Computed values

## Ba$_2$Pt$_4$GeSb$_3$ (#115)
LAK results
remark: doubtful: it includes the strain energy of another functional's geometry
E$_{form}$: -0.8 eV atom⁻¹

## NaBaCoH$_6$ (#216)
HSE06 results
E$_{form}$: -0.4 eV atom⁻¹

## ZnCu2GeSe4 (I-4)
HSE06 results
E$_{form}$: -0.5 eV atom⁻¹

## Ba$_2$LuBiO$_6$ (#148)
PBEsol results
E$_{form}$: -2.5 eV atom⁻¹

## VCrP (P-62m)
TM results
remark: doubtful: it includes the strain energy of another functional's geometry
E$_{form}$: -0.7 eV atom⁻¹

## FeCo2Zn (Fm-3m)
BEEF-vdW results
E$_{form}$: 0.0 eV atom⁻¹

## Pb$_3$Te$_4$ (#166)
rev-vdW-DF2 results
E$_{form}$: -0.2 eV atom⁻¹

## CeScSi (#139)
mBEEF results
remark: doubtful: the cell isn't fully relaxed
E$_{form}$: -0.6 eV atom⁻¹